We ran r2SCAN-L on hcp Al (P63/mmc) and found that its D(E) averaged from about 0.2 eV below to about 0.2 eV above E$_{F}$ is 0.415 states/eV per atom and its ⟨v$_{F}$⟩ is 14.28 10⁵ m/s.

When Ir$_{2}$YGeP (I4mm, no. 107) is calculated with OFR2, the D(E) averaged from about 0.2 eV below to about 0.2 eV above E$_{F}$ is 0.361 states/eV per atom.

When RuCo$_{2}$Ti$_{3}$Si$_{3}$ (Amm2, no. 38) is calculated with PBEsol (remark: doubtful: the average over energy may be far from the value at the Fermi level itself, and can even change the other way), the D(E) averaged from about 0.2 eV below to about 0.2 eV above E$_{F}$ is 0.624 states/eV per atom.

We ran PBEsol on Fe$_{3}$MoB$_{4}$ (Pm, no. 6) and found that its D(E) averaged from about 0.2 eV below to about 0.2 eV above E$_{F}$ is 0.668 states/eV per atom, its degree of spin polarisation around E$_{F}$ is -52.70 % and its highest spin magnetic moment among all atomic sites is 1.658 μB.

We ran N12 on TiNi$_{5}$S$_{2}$ (I4/mmm, no. 139) and found that its D(E) averaged from about 0.2 eV below to about 0.2 eV above E$_{F}$ is 0.640 states/eV per atom.

When V2MnRu3 (P4/mmm) is calculated with mBEEF (remark: not the ground state), the D(E) averaged from about 0.2 eV below to about 0.2 eV above E$_{F}$ is 0.552 states/eV per atom, the degree of spin polarisation around E$_{F}$ is 43.09 % and the highest spin magnetic moment among all atomic sites is 3.799 μB.

We ran r2SCAN+D3(BJ) on SnSe$_{2}$ (P6$_{3}$/mmc, no. 194) and found that its D(E) averaged from about 0.2 eV below to about 0.2 eV above E$_{F}$ is 0.368 states/eV per atom and its total-energy difference E − E_P21/c is 185.7 meV atom⁻¹.

When La2Pd4In3Si (P-4m2) is calculated with HISS (remark: doubtful), the D(E) averaged from about 0.2 eV below to about 0.2 eV above E$_{F}$ is 0.458 states/eV per atom.

When In$_{2}$CoFe$_{4}$ (R$\bar{3}$m, no. 166) (-1.5% uniaxial deformation along [0001]) is calculated with PBEsol, the D(E) averaged from about 0.2 eV below to about 0.2 eV above E$_{F}$ is 0.649 states/eV per atom, the degree of spin polarisation around E$_{F}$ is -19.92 %, the highest spin magnetic moment among all atomic sites is 2.426 μB, the strain energy per atom is 2.233 meV atom⁻¹ and the uniaxial stress (+ tensile, − compressive) is -3.603 GPa.

We ran r2SCAN-L on Al$_{5}$Zn$_{3}$Sr$_{2}$ (P$\bar{4}$m2, no. 115) (+3% (110) biaxial strain, out-of-plane dimension fixed) (remark: doubtful) and found that its D(E) averaged from about 0.2 eV below to about 0.2 eV above E$_{F}$ is 0.372 states/eV per atom.

When Ir5Pd (P4/mmm) is calculated with PBEsol, the D(E) averaged from about 0.2 eV below to about 0.2 eV above E$_{F}$ is 1.058 states/eV per atom.

When V6RhGa (Pm-3) (-0.75% biaxial strain in the (110) plane) is calculated with PBEsol, the D(E) averaged from about 0.2 eV below to about 0.2 eV above E$_{F}$ is 1.096 states/eV per atom, the strain energy per atom is 1.722 meV atom⁻¹ and the mean in-plane stress σ$_{∥}$ (positive = tensile) is -2.712 GPa.